Calculated properties

## gamma′-Fe3PtN
r²SCAN results
absorption cross section per unit volume of a small sphere in water from 400 to 700 nm: 13 μm²/μm³
absorption cross section per unit volume of a small sphere in water from 700 to 1350 nm: 5.5 μm²/μm³

## Hf7As2P2 (Imm2, #44)
r²SCAN results
absorption cross section per unit volume of a small sphere in water from 400 to 700 nm: 14 μm²/μm³
absorption cross section per unit volume of a small sphere in water from 700 to 1350 nm: 5.1 μm²/μm³

## ordered LaCo2Ga0.5Al0.5 (P-3m1, #164)
r²SCAN results
absorption cross section per unit volume of a small sphere in water from 400 to 700 nm: 20 μm²/μm³
absorption cross section per unit volume of a small sphere in water from 700 to 1350 nm: 5.1 μm²/μm³

## BaMo6Te8 (R-3, #148)
r2SCAN+rVV10 results
absorption cross section per unit volume of a small sphere in water from 400 to 700 nm: 6.2 μm²/μm³
absorption cross section per unit volume of a small sphere in water from 700 to 1350 nm: 2.8 μm²/μm³

## HfAgSi (P-6m2, #187)
r²SCAN results
absorption cross section per unit volume of a small sphere in water from 400 to 700 nm: 12 μm²/μm³
absorption cross section per unit volume of a small sphere in water from 700 to 1350 nm: 3.6 μm²/μm³

## V4Mo (R-3m, #166)
r²SCAN results
absorption cross section per unit volume of a small sphere in water from 400 to 700 nm: 10 μm²/μm³
absorption cross section per unit volume of a small sphere in water from 700 to 1350 nm: 4.6 μm²/μm³

## NiPd2Pt (P4mm)
r²SCAN results
absorption cross section per unit volume of a small sphere in water from 400 to 700 nm: 15 μm²/μm³
absorption cross section per unit volume of a small sphere in water from 700 to 1350 nm: 2.6 μm²/μm³

## ErMo2Al4 (I4/mmm, #139)
r²SCAN results
absorption cross section per unit volume of a small sphere in water from 400 to 700 nm: 15 μm²/μm³
absorption cross section per unit volume of a small sphere in water from 700 to 1350 nm: 5.7 μm²/μm³

## CaPd2InGa (P4/nmm, #129)
r²SCAN results
absorption cross section per unit volume of a small sphere in water from 400 to 700 nm: 35 μm²/μm³
absorption cross section per unit volume of a small sphere in water from 700 to 1350 nm: 3.6 μm²/μm³

## Ba2Pd6CuSi (C2/m)
r²SCAN results
absorption cross section per unit volume of a small sphere in water from 400 to 700 nm: 17 μm²/μm³
absorption cross section per unit volume of a small sphere in water from 700 to 1350 nm: 5.4 μm²/μm³

## Ba2NiIr (R3m, #160)
r2SCAN+rVV10 results
absorption cross section per unit volume of a small sphere in water from 400 to 700 nm: 17 μm²/μm³
absorption cross section per unit volume of a small sphere in water from 700 to 1350 nm: 6.1 μm²/μm³

## V12Pt3Si (Pmmm, #47)
r²SCAN results
absorption cross section per unit volume of a small sphere in water from 400 to 700 nm: 10 μm²/μm³
absorption cross section per unit volume of a small sphere in water from 700 to 1350 nm: 2.7 μm²/μm³

## Y3Se4 (C2/m, #12)
r2SCAN+rVV10 results
absorption cross section per unit volume of a small sphere in water from 400 to 700 nm: 2.6 μm²/μm³
absorption cross section per unit volume of a small sphere in water from 700 to 1350 nm: 20 μm²/μm³

## BaPtGe3 (I4mm, #107)
r²SCAN results
absorption cross section per unit volume of a small sphere in water from 400 to 700 nm: 14 μm²/μm³
absorption cross section per unit volume of a small sphere in water from 700 to 1350 nm: 6.0 μm²/μm³

## Pd6AgZn (P4/mmm, #123)
r²SCAN results
absorption cross section per unit volume of a small sphere in water from 400 to 700 nm: 19 μm²/μm³
absorption cross section per unit volume of a small sphere in water from 700 to 1350 nm: 4.3 μm²/μm³

## ordered Zr0.5Ti0.5Fe (Fm-3m, #225)
r²SCAN results
absorption cross section per unit volume of a small sphere in water from 400 to 700 nm: 14 μm²/μm³
absorption cross section per unit volume of a small sphere in water from 700 to 1350 nm: 6.5 μm²/μm³

## Sr2Pt5Ge4 (Fmmm, #69)
r²SCAN results
absorption cross section per unit volume of a small sphere in water from 400 to 700 nm: 20 μm²/μm³
absorption cross section per unit volume of a small sphere in water from 700 to 1350 nm: 6.1 μm²/μm³

## WPt12Cu3 (P4/mmm, #123)
r²SCAN results
absorption cross section per unit volume of a small sphere in water from 400 to 700 nm: 12 μm²/μm³
absorption cross section per unit volume of a small sphere in water from 700 to 1350 nm: 2.5 μm²/μm³

## Rh2FeGa (Fm-3m)
r²SCAN results
absorption cross section per unit volume of a small sphere in water from 400 to 700 nm: 9.4 μm²/μm³
absorption cross section per unit volume of a small sphere in water from 700 to 1350 nm: 4.3 μm²/μm³

## Mg2Ag3Ga (Cmmm, #65)
r²SCAN results
absorption cross section per unit volume of a small sphere in water from 400 to 700 nm: 13 μm²/μm³
absorption cross section per unit volume of a small sphere in water from 700 to 1350 nm: 2.8 μm²/μm³

## MnFeAs (P-62m, #189)
r²SCAN results
absorption cross section per unit volume of a small sphere in water from 400 to 700 nm: 16 μm²/μm³
absorption cross section per unit volume of a small sphere in water from 700 to 1350 nm: 5.7 μm²/μm³

## L12 Pd3Pt (Pm-3m, #221)
r²SCAN results
absorption cross section per unit volume of a small sphere in water from 400 to 700 nm: 13 μm²/μm³
absorption cross section per unit volume of a small sphere in water from 700 to 1350 nm: 2.5 μm²/μm³

## Ba2Sn2Sb2P (C2/m, #12)
r2SCAN+rVV10 results
absorption cross section per unit volume of a small sphere in water from 400 to 700 nm: 10 μm²/μm³
absorption cross section per unit volume of a small sphere in water from 700 to 1350 nm: 4.3 μm²/μm³

## Co3NiAlGe3 (R3, #146)
r²SCAN results
absorption cross section per unit volume of a small sphere in water from 400 to 700 nm: 12 μm²/μm³
absorption cross section per unit volume of a small sphere in water from 700 to 1350 nm: 3.9 μm²/μm³